Calculated properties

CaAgScCl6 in P-31c; r²SCAN+rVV10 shifted to the HSE06 gap; real part of the refractive index at 589 nm with the electric field perpendicular to c 1.87; n<sub>c</sub>(589 nm) 1.86
C<sub>2</sub>H<sub>8</sub>Cl<sub>3</sub>MnN in No. 14; r²SCAN+rVV10 shifted to the HSE06 gap; principal refractive index at 589 nm (5° from a) 1.64; real part of the refractive index for E ∥ b at 589 nm 1.65; refractive index (589 nm, nearly ⊥ ab plane) 1.68
TlEuS<sub>2</sub>O<sub>8</sub> in No. 13; r²SCAN shifted to the HSE06 gap; 589 nm refractive index for polarization 22° off the c-axis 1.71; real part of the refractive index for E ∥ b at 589 nm 1.82; principal refractive index at 589 nm (17° from a) 1.87
MnGeI4 in C2/m; r²SCAN+U+rVV10 shifted to the HSE06 gap; refractive index at 589 nm nearly normal to the bc plane 2.58; 589 nm refractive index for polarization 6° off the c-axis 2.74; real part of the refractive index for E ∥ b at 589 nm 2.74
BiLaSe<sub>3</sub> in No. 11; r²SCAN shifted to the HSE06 gap + spin-orbit coupling; real part of the refractive index for E ∥ b at 589 nm 3.99; principal refractive index at 589 nm (17° from a) 4.05; 589 nm refractive index for polarization 14° off the c-axis 4.33
MoNaRbS<sub>4</sub> in No. 11; r²SCAN+rVV10 shifted to the HSE06 gap; 589 nm refractive index for polarization 47° off the c-axis 2.65; principal refractive index at 589 nm (28° from a) 2.67; real part of the refractive index for E ∥ b at 589 nm 2.80
C<sub>23</sub>H<sub>45</sub>N<sub>3</sub>O<sub>3</sub> in No. 1; r²SCAN+rVV10 shifted to the HSE06 gap; 589 nm refractive index for polarization 28° off the c-axis 1.56; refractive index for 589 nm light polarised at an angle of 23° to the b-axis 1.62; principal refractive index at 589 nm (30° from a) 1.65
ErSm<sub>2</sub>Rb<sub>3</sub>S<sub>6</sub> in No. 12; r²SCAN+rVV10 shifted to the HSE06 gap; RI (λ = 589 nm, ⊥ ab plane) 2.18; real part of the refractive index for E ∥ b at 589 nm 2.30; index of refraction along a at a wavelength of 589 nm 2.30
mercury sulfide (HgS) in No. 31; r²SCAN+rVV10 shifted to the HSE06 gap; index of refraction along a at a wavelength of 589 nm 3.61; real part of the refractive index for E ∥ b at 589 nm 3.24; n<sub>c</sub>(589 nm) 3.16 [expt.: HgS (cinnabar, P3121): refractive index = 2.913 (at 589 nm, in the basal plane); HgS (phase not stated): refractive index = 2.9 (single crystal, at 3390 nm, along c)]
Bi<sub>2</sub>HfCs<sub>2</sub> in No. 72; r²SCAN+rVV10 shifted to the HSE06 gap; index of refraction along a at a wavelength of 589 nm 2.62; real part of the refractive index for E ∥ b at 589 nm 2.70; n<sub>c</sub>(589 nm) 3.35
CrBiO<sub>4</sub>F in No. 12; r²SCAN shifted to the HSE06 gap; real part of the refractive index for E ∥ b at 589 nm 2.23; principal refractive index at 589 nm (29° from a) 2.23; 589 nm refractive index for polarization 12° off the c-axis 2.30
CrP<sub>4</sub>O<sub>12</sub> in No. 2; r²SCAN+U shifted to the HSE06 gap; 589 nm refractive index for polarization 32° off the c-axis 1.35; principal refractive index at 589 nm (37° from a) 1.51; n(589 nm, E nearly ⊥ ac) 1.66
PaLiRbBr<sub>6</sub> in No. 163; r²SCAN+rVV10 shifted to the HSE06 gap; real part of the refractive index at 589 nm with the electric field perpendicular to c 1.72; n<sub>c</sub>(589 nm) 1.71
C17H17N3OS in P-1; r²SCAN+rVV10 shifted to the HSE06 gap; refractive index for 589 nm light polarised at an angle of 45° to the b-axis 1.66; principal refractive index at 589 nm (39° from a) 1.98; 589 nm refractive index for polarization 52° off the c-axis 2.45
RbBeAmF6 in P21/m; r²SCAN shifted to the HSE06 gap; principal refractive index at 589 nm (45° from a) 1.48; 589 nm refractive index for polarization 23° off the c-axis 1.48; real part of the refractive index for E ∥ b at 589 nm 1.49
GdYO2Se in P3m1; r²SCAN shifted to the HSE06 gap; real part of the refractive index at 589 nm with the electric field perpendicular to c 2.30; n<sub>c</sub>(589 nm) 2.34
bismuth disulfide (BiS<sub>2</sub>) in No. 12; r²SCAN+rVV10 shifted to the HSE06 gap; RI (λ = 589 nm, ⊥ ab plane) 3.76; index of refraction along a at a wavelength of 589 nm 4.56; real part of the refractive index for E ∥ b at 589 nm 4.81
C<sub>24</sub>H<sub>12</sub>Br<sub>2</sub>F<sub>8</sub>N<sub>6</sub>O<sub>2</sub> in No. 2; r²SCAN+rVV10 shifted to the HSE06 gap; 589 nm refractive index for polarization 49° off the c-axis 1.52; principal refractive index at 589 nm (34° from a) 1.86; 589 nm refractive index for polarization 44° off the c-axis 2.35
thallium fluoride (TlF) in No. 57; r²SCAN+rVV10 shifted to the HSE06 gap; index of refraction along a at a wavelength of 589 nm 2.19; real part of the refractive index for E ∥ b at 589 nm 2.24; n<sub>c</sub>(589 nm) 2.26 [expt.: refractive index = 2.055 (at 589 nm)]
ZrPu<sub>2</sub>Rb<sub>2</sub>Se<sub>6</sub> in No. 12; r²SCAN+rVV10 shifted to the HSE06 gap; refractive index (589 nm, nearly ⊥ ab plane) 2.21; principal refractive index at 589 nm (4° from a) 2.73; real part of the refractive index for E ∥ b at 589 nm 2.82
Bi<sub>2</sub>AlLiRb<sub>2</sub> in No. 72; r²SCAN+rVV10 shifted to the HSE06 gap; index of refraction along a at a wavelength of 589 nm 3.62; real part of the refractive index for E ∥ b at 589 nm 3.50; n<sub>c</sub>(589 nm) 3.81
titanium trichloride (TiCl<sub>3</sub>) in No. 2; r²SCAN+U+rVV10 shifted to the HSE06 gap; 589 nm refractive index for polarization 54° off the c-axis 1.92; refractive index for 589 nm light polarised at an angle of 30° to the b-axis 1.98; principal refractive index at 589 nm (25° from a) 2.11
Mo<sub>3</sub>CsBr<sub>3</sub>Cl<sub>4</sub> in No. 163; r²SCAN+U+rVV10 shifted to the HSE06 gap; real part of the refractive index at 589 nm with the electric field perpendicular to c 2.34; n<sub>c</sub>(589 nm) 2.31
VSr<sub>2</sub>F<sub>6</sub> in No. 14; r²SCAN+U shifted to the HSE06 gap; 589 nm refractive index for polarization 12° off the c-axis 1.50; principal refractive index at 589 nm (45° from a) 1.52; real part of the refractive index for E ∥ b at 589 nm 1.52
PuFeAcO<sub>6</sub> in No. 149; r²SCAN+U shifted to the HSE06 gap; real part of the refractive index at 589 nm with the electric field perpendicular to c 2.31; n<sub>c</sub>(589 nm) 2.07
C<sub>4</sub>H<sub>6</sub>N<sub>2</sub>O<sub>7</sub>SSr in No. 2; r²SCAN+rVV10 shifted to the HSE06 gap; principal refractive index at 589 nm (25° from a) 1.58; refractive index for 589 nm light polarised at an angle of 43° to the b-axis 1.75; refractive index for 589 nm light polarised at an angle of 48° to the b-axis 1.87
Na2TaNbTe4 in P-6m2; r²SCAN+rVV10 shifted to the HSE06 gap; real part of the refractive index at 589 nm with the electric field perpendicular to c 3.32; n<sub>c</sub>(589 nm) 3.05
C<sub>13</sub>H<sub>17</sub>NO<sub>3</sub>S<sub>3</sub> in No. 2; r²SCAN+rVV10 shifted to the HSE06 gap; 589 nm refractive index for polarization 32° off the c-axis 1.70; refractive index for 589 nm light polarised at an angle of 22° to the b-axis 1.81; refractive index at 589 nm nearly normal to the bc plane 1.84
TcPbO<sub>4</sub>Cl in No. 12; r²SCAN+rVV10 shifted to the HSE06 gap; real part of the refractive index for E ∥ b at 589 nm 2.11; 589 nm refractive index for polarization 41° off the c-axis 2.25; principal refractive index at 589 nm (26° from a) 2.28
GeO in Imm2; r²SCAN+rVV10 shifted to the HSE06 gap; index of refraction along a at a wavelength of 589 nm 2.33; real part of the refractive index for E ∥ b at 589 nm 1.99; n<sub>c</sub>(589 nm) 2.01 [expt.: GeO (amorphous): refractive index = 1.78]
C<sub>14</sub>H<sub>30</sub>CoN<sub>2</sub>O<sub>16</sub> in No. 2; r²SCAN+U+rVV10 shifted to the HSE06 gap; refractive index for 589 nm light polarised at an angle of 33° to the b-axis 1.58; 589 nm refractive index for polarization 38° off the c-axis 1.74; refractive index for 589 nm light polarised at an angle of 57° to the b-axis 1.76
CaTlRbBr<sub>4</sub> in No. 107; r²SCAN+rVV10 shifted to the HSE06 gap; real part of the refractive index at 589 nm with the electric field perpendicular to c 1.82; n<sub>c</sub>(589 nm) 1.87